{"compound": "Y5Pd2Tl", "space_group": "Cmcm", "method": "r²SCAN", "largest atomic magnetic moment [μB]": 0.12, "magnetization [T]": 0.06, "magnitude of the spin polarisation P at the Fermi energy [%]": 19, "energy change from FM to the most stable non-FM ordering [meV per magnetic atom]": 4}
{"compound": "hexagonal Ba₃NiRh", "space_group": "P6̄m2, #187", "method": "r2SCAN+rVV10", "atomic volume [A^3/atom]": 38.4}
{"compound": "monoclinic mercury(II) molybdate (HgMoO₄)", "space_group": "C2/c, #15", "system": "(111) surface plane", "method": "HSE06, with the vacuum from r2SCAN+rVV10", "ionization energy I from DFT-HSE06 [eV]": 8.15, "depth of the HSE06 conduction band edge below the vacuum level at the most stable surface [eV]": 4.63}
{"compound": "GaN: GaN with 1 Al and 2 H added, and 1 Ga removed, in charge state +2, structure e9ca60", "method": "PBEsol", "energy relative to the initial configuration [eV]": -0.25}
{"compound": "monoclinic scandium oxyfluoride", "method": "r²SCAN", "heat of formation [eV atom⁻¹]": -4.08}
{"compound": "Sn-containing OFF-type silica (4 Ge atoms)", "method": "r2SCAN-D4", "H₂O binding energy [kJ/mol]": 78.2, "mass per unit volume [g/cm3]": 1.92, "pore limiting diameter [Å]": 6.0}
{"compound": "monoclinic Ca₂P₂Se₆", "space_group": "P2₁/c, #14", "method": "PBEsol, at the excited state's structure", "Ce³⁺ 5d level depth below the CBM [eV]": 0.61}
{"compound": "PbGaNbO6", "space_group": "P312", "method": "r2SCAN+rVV10", "crystallographic density D_x [g/cm3]": 7.36, "signed distance to the hull of all other phases (positive above) [meV atom⁻¹]": 71, "cohesive energy (E_coh) [eV atom⁻¹]": 5.36}